Calculated properties

delafossite YCuO₂ [R3̄m, No. 166], strontium at the yttrium position by r2SCAN, against HSE06's band edges → acceptor transition level of the dopant relative to the valence-band maximum 0.63 eV, deepest defect level measured from the nearest band edge 0.63 eV
Lu₂Sn₂O₇ [Fd3̄m, No. 227], gallium at the tin position by r2SCAN, against HSE06's band edges → acceptor transition level of the dopant relative to the valence-band maximum 0.84 eV, deepest defect level measured from the nearest band edge 0.84 eV